DFT results

Task: estimate the transition-state theory on HSE06-D3(BJ)//r2SCAN+rVV10 result for the reaction O-H* + MoOF4 → O-MoOF3* + HF on SiOCH, modeled as methylated amorphous SiO$_2$ with 2.8 Si-CH$_3$ and 1.4 OH per nm² (1.45 nm² cell, gas at 10 Pa) (remark: not checked against measurements; one patch of a glass that a learned potential made; the slab may have a lower form).
Answer: Arrhenius activation energy of desorption of the gaseous product (250 °C) 0.34 eV and log10 of the rate constant of desorption of the gaseous product in s⁻¹ (250 °C) 12.9